{"compound": "amorphous oxide of In and Ga in the atomic ratio 1:1", "system": "In atom (bonded to 4 O; 3.81 Å from the defect) at an O vacancy holding two H (charge 0; as two H on metals; the missing O was bonded to 2 In and 2 Ga; nearest metals Ga at 2.2 Å, Ga at 2.2 Å, In at 2.3 Å, In at 2.8 Å and In at 3.4 Å)", "method": "HSE06 on r2SCAN geometries", "remark": "such values missed their lab check, which had only other elements; a learned potential made the glass; the sign means little, as η is near 1", "quadrupole coupling C_Q of ¹¹⁵In [MHz]": 244}
{"compound": "In-Ga-Zn oxide (amorphous, 5:1:3 metal atomic ratio)", "system": "In atom (bonded to 5 O; 3.83 Å from the defect) at interstitial H (charge -1; as a hydroxyl; nearest metals Zn at 2.6 Å, In at 2.6 Å, Ga at 2.6 Å, Zn at 2.6 Å and Ga at 2.7 Å)", "method": "r2SCAN", "remark": "such values missed their lab check, which had only other elements; a learned potential made the glass; it may ionize in a larger cell; metals trap two of the electrons, and in HSE06 such forms are almost never as stable as charge +1; includes a lasting rearrangement of the glass", "quadrupole coupling C_Q of ¹¹⁵In [MHz]": 257, "field-gradient asymmetry η": 0.18}
{"compound": "In-Ga-Zn oxide (amorphous, 1:1:4 metal atomic ratio)", "system": "In atom (bonded to 6 O; 3.77 Å from the defect) at an O vacancy holding one H (charge -1; as H on metal; the missing O was bonded to 1 In and 3 Zn; nearest metals Zn at 1.7 Å, Zn at 1.9 Å, Zn at 2.0 Å, In at 2.4 Å and Zn at 3.6 Å)", "method": "r2SCAN", "remark": "such values missed their lab check, which had only other elements; a learned potential made the glass; it may ionize in a larger cell; metals trap two of the electrons, and in HSE06 such forms are almost never as stable as charge +1; includes a lasting rearrangement of the glass", "quadrupole coupling C_Q of ¹¹⁵In [MHz]": 247, "field-gradient asymmetry η": 0.31}
{"compound": "amorphous oxide of In and Zn in the atomic ratio 1:2", "system": "In atom (bonded to 6 O at 2.09 to 2.41 Å), pristine, quenched model 4", "method": "r2SCAN", "remark": "such values missed their lab check, which had only other elements; a learned potential made the glass", "quadrupole coupling C_Q of ¹¹⁵In [MHz]": 331, "field-gradient asymmetry η": 0.57}
{"compound": "In-Ga-Zn oxide (amorphous, 3:2:1 metal atomic ratio)", "system": "In atom (bonded to 6 O at 2.08 to 2.53 Å), pristine, quenched model 7", "method": "r2SCAN", "remark": "such values missed their lab check, which had only other elements; a learned potential made the glass", "quadrupole coupling C_Q of ¹¹⁵In [MHz]": 229, "field-gradient asymmetry η": 0.84}
{"compound": "In-Ga-Zn oxide (amorphous, 2:3:1 metal atomic ratio)", "system": "In atom (bonded to 6 O at 2.07 to 2.40 Å), pristine, quenched model 4", "method": "HSE06 on r2SCAN geometries", "remark": "such values missed their lab check, which had only other elements; a learned potential made the glass", "quadrupole coupling C_Q of ¹¹⁵In [MHz]": 268}
{"compound": "In-Ga-Zn oxide (amorphous, 3:1:2 metal atomic ratio)", "system": "In atom (bonded to 6 O; 3.72 Å from the defect) at interstitial H (charge -1; as a hydroxyl; nearest metals Zn at 2.6 Å, In at 2.8 Å, Ga at 2.8 Å, In at 2.8 Å and Zn at 2.9 Å)", "method": "LAK on r2SCAN geometries", "remark": "such values missed their lab check, which had only other elements; a learned potential made the glass; it may ionize in a larger cell; metals trap two of the electrons, and in HSE06 such forms are almost never as stable as charge +1", "quadrupole coupling C_Q of ¹¹⁵In [MHz]": 188}
{"compound": "amorphous oxide of In and Zn in the atomic ratio 2:1", "system": "In atom (bonded to 4 O at 2.00 to 2.15 Å), pristine, quenched model 7", "method": "HSE06 on r2SCAN geometries", "remark": "such values missed their lab check, which had only other elements; a learned potential made the glass; the sign means little, as η is near 1", "quadrupole coupling C_Q of ¹¹⁵In [MHz]": -264}
{"compound": "In-Ga-Zn oxide (amorphous, 5:1:6 metal atomic ratio)", "system": "In atom (bonded to 6 O; 3.94 Å from the defect) at an O vacancy holding one H (charge -1; as H on metal; the missing O was bonded to 4 Zn; nearest metals Zn at 1.8 Å, Zn at 1.9 Å, Zn at 2.1 Å, Zn at 2.1 Å and Ga at 3.5 Å)", "method": "LAK on r2SCAN geometries", "remark": "such values missed their lab check, which had only other elements; a learned potential made the glass; it may ionize in a larger cell; metals trap two of the electrons, and in HSE06 such forms are almost never as stable as charge +1", "quadrupole coupling C_Q of ¹¹⁵In [MHz]": 144}
{"compound": "In-Ga-Zn oxide (amorphous, 1:3:6 metal atomic ratio)", "system": "In atom (bonded to 5 O; 2.55 Å from the defect) at interstitial H (charge -1; as a hydroxyl; nearest metals Zn at 2.4 Å, In at 2.6 Å, Ga at 2.6 Å, Ga at 2.6 Å and Zn at 2.7 Å)", "method": "LAK on r2SCAN geometries", "remark": "such values missed their lab check, which had only other elements; a learned potential made the glass; metals trap two of the electrons, and in HSE06 such forms are almost never as stable as charge +1", "quadrupole coupling C_Q of ¹¹⁵In [MHz]": 147}
{"compound": "In-Ga-Zn oxide (amorphous, 2:1:2 metal atomic ratio)", "system": "In atom (bonded to 5 O at 2.03 to 2.53 Å), pristine, quenched model 7", "method": "r2SCAN", "remark": "such values missed their lab check, which had only other elements; a learned potential made the glass", "quadrupole coupling C_Q of ¹¹⁵In [MHz]": -196, "field-gradient asymmetry η": 0.17}
{"compound": "In-Ga-Zn oxide (amorphous, 1:4:1 metal atomic ratio)", "system": "In atom (bonded to 4 O; 2.88 Å from the defect) at an O vacancy holding two H (charge +2; as one H on metal and a hydroxyl; the missing O was bonded to 3 Ga; nearest metals Ga at 1.5 Å, Zn at 2.9 Å, Ga at 3.0 Å, Ga at 3.0 Å and Ga at 3.0 Å)", "method": "HSE06 on r2SCAN geometries", "remark": "such values missed their lab check, which had only other elements; a learned potential made the glass; includes a lasting rearrangement of the glass", "quadrupole coupling C_Q of ¹¹⁵In [MHz]": 235}
{"compound": "amorphous oxide of In and Zn in the atomic ratio 1:3", "system": "In atom (bonded to 5 O; 3.63 Å from the defect) at an O vacancy holding two H (charge 0; as two H on metals; the missing O was bonded to 4 Zn; nearest metals Zn at 1.7 Å, Zn at 2.0 Å, Zn at 2.5 Å, Zn at 3.1 Å and Zn at 3.4 Å)", "method": "LAK on r2SCAN geometries", "remark": "such values missed their lab check, which had only other elements; a learned potential made the glass; includes a lasting rearrangement of the glass", "quadrupole coupling C_Q of ¹¹⁵In [MHz]": -210}
{"compound": "amorphous oxide of In and Zn in the atomic ratio 1:1", "system": "In atom (bonded to 6 O at 2.08 to 2.45 Å), pristine, quenched model 5", "method": "r2SCAN", "remark": "such values missed their lab check, which had only other elements; a learned potential made the glass", "quadrupole coupling C_Q of ¹¹⁵In [MHz]": 156, "field-gradient asymmetry η": 0.56}
{"compound": "amorphous In-Ga-Zn oxide (In:Ga:Zn = 1:2:1)", "system": "In atom (bonded to 6 O; 3.63 Å from the defect) at an O vacancy with one H 2.4 Å away (charge -1; as H on metal; the missing O was bonded to 3 Ga; the metals nearest to the vacant site are Ga at 1.4 Å, Zn at 2.0 Å, Ga at 2.3 Å, Zn at 3.0 Å and Ga at 3.2 Å)", "method": "HSE06 on r2SCAN geometries", "remark": "such values missed their lab check, which had only other elements; a learned potential made the glass; metals trap two of the electrons, and in HSE06 such forms are almost never as stable as charge +1; the sign means little, as η is near 1", "quadrupole coupling C_Q of ¹¹⁵In [MHz]": 205}
{"compound": "amorphous In-Ga-Zn oxide (In:Ga:Zn = 2:1:1)", "system": "In atom (bonded to 6 O at 2.03 to 2.42 Å), defect-free, quenched sample 8", "method": "HSE06 on r2SCAN geometries", "remark": "such values missed their lab check, which had only other elements; a learned potential made the glass; the sign means little, as η is near 1", "quadrupole coupling C_Q of ¹¹⁵In [MHz]": -363}